According to r2SCAN, Mg2CdSc6Zn3 (Cmmm, orthorhombic) has a formation energy of -0.29 eV per atom.
According to PBEsol, BaSrSn2N4 (I-4, tetragonal) (+1% uniaxial deformation along [110], cell otherwise fixed) (remark: doubtful) has a static k value of 17.8.
At the PET-OMat-S (machine-learned potential) level, Cs2PbClI4Br (I4mm, tetragonal) (remark: doubtful: it relaxed to a cell whose proportions differ from the given one's by over 8%) shows an average volume per atom of 45.4 Å³/atom.
According to HSE06, Ni3Sn4 (C2/m, monoclinic) (remark: without LO-TO splitting) has a highest phonon wavenumber at q = 0 (without LO–TO splitting) of 245 cm⁻¹.
According to r2SCAN, ZnWO4 (I4_1/a, tetragonal) has a min. optical phonon freq. at Γ (imag. as negative) of -75.71 cm⁻¹.
According to PET-OMat-S (machine-learned potential), YAu3B2 (P6/mmm, hexagonal) has an average volume per atom of 15.6 Å³/atom.
According to HSE06+D3, PF5 (P63/mmc) (at 1.5 GPa) (remark: doubtful: two programs disagree under rVV10) has a unit-cell edge length a of 5.370 angstrom, a c lattice constant of 5.921 angstrom and a relative change in volume ΔV/V_0 of -10.13 %. Experimentally, PF5 (hexagonal, P63/mmc) at ambient pressure has a = 5.563, c = 6.176 Å (frozen solid).
At the PBEsol level, Ca8N2Sb2TeSe (Amm2, orthorhombic) shows a B_0 of 51 GPa.